Crystal; Case; Method; Remark; Result
Si(111) with one H on each top Si atom; etch step (*Si)3SiH + NH3(g) → (*Si)2SiH(NH2) + *SiH (NH3 breaking the Si-Si back bond), A = 1.15 nm² per surface cell; rev-vdW-DF2//r²SCAN+rVV10; not checked against measurements; "adsorption energy before reaction (negative if bound) -0.11 eV; reaction energy (from the separated reactants to the product) 0.65 eV; reaction energy (from the separated reactants to the product, at the best site found) 0.55 eV"
α-cristobalite SiO₂(101) with 4.9 Q3 silanols (single Si-OH) per nm²; "reaction O-SiMe3* + H2O → O-H* + SiMe3(OH) (inhibitor's displacement; following O-H* + SiMe3(NMe2) → O-SiMe3* + HNMe2; the grafted Si is bonded to one O of the surface), lateral cell area of 1.63 nm²"; r²SCAN+rVV10; not checked against measurements; "adsorption energy before reaction (negative if bound) -0.69 eV; reaction energy (from the separated reactants to the separated products) 0.48 eV; reaction energy (from the separated reactants to the adsorbed products, before desorption) -0.43 eV; desorption energy of the gaseous product 0.91 eV"
Cl/Si₀.₅Ge₀.₅(100)-(2×1) at a coverage of one Cl on each dimer atom; etch step (*Ge)2(*GeCl)SiCl + HCl(g) → (*Ge)2SiCl2 + *GeHCl (HCl breaking the Si-Ge dimer bond), Si site with initial bond lengths Si-Cl 2.04 Å and Si-Ge 2.38, 2.39, 2.46 Å, breaking the 2.46 Å bond, 1.22 nm² cell; RPBE//r²SCAN+rVV10; "not checked against measurements; one random arrangement of the alloy"; "adsorption energy before reaction (negative if bound) 0.04 eV; reaction energy (from the separated reactants to the product) 0.80 eV"
chlorinated rutile TiO2(110), with 2.6 terminal Cl and 2.6 bridging Cl per nm²; etch step *TiCl2 + HCl(g) → *TiCl2-Cl + H (on 1 O) (HCl splitting its H-Cl bond), at a site where one Ti atom starts bonded to O at 1.83, O at 1.84, O at 1.96, O at 2.01, Cl at 2.47, Cl at 2.50 Å, 1.15 nm² cell; rev-vdW-DF2//r²SCAN+rVV10; "not checked against measurements; includes the strain of a crowded layer; sensitive to the slab's thickness"; adsorption energy before reaction (negative if bound) -0.56 eV